DFT results

crystal  case  functional  result
gaseous GaBrI  name: bromoiodogallium  ωB97X-D3(BJ)  Ga–Br separation 2.301 angstrom; Ga–I separation 2.489 angstrom; ∠Br–Ga–I 119 deg
gaseous GaBr3  name: gallium tribromide  ωB97X-D3(BJ)  r(Ga-Br) (center to ligand) 2.249 angstrom; θ(Br–Ga–Br) 120 deg